Within LDA, Ga₈Te₅Se₃ [Pm, no. 6] (Pm order with 19% unlike pairs) (remark: doubtful: it includes the strain energy of another functional's geometry) is found to have a ΔE relative to the Pm ordered structure (36% unlike pairs) of -0.354 meV atom⁻¹.